TaNb2P3 (space group Immm), under 3 GPa
functional: SCAN
density of states within about 0.2 eV of the Fermi level: 0.606 states/eV per atom

La2CI2 (space group P-3m1)
functional: r2SCAN+rVV10
mean electron effective mass: 0.56 electron masses

SbTeSe3 (space group P2_1/m), under 1.5 GPa
functional: PBEsol
remark: doubtful: the cell's symmetry or starting geometry may have kept it from a lower structure
density of states within about 0.2 eV of the Fermi level: 0.345 states/eV per atom

carbon dioxide (space group Fm-3m)
functional: HSE06
remark: doubtful: it includes the strain energy of another functional's geometry
energy relative to the R-3c structure: 4282 meV/atom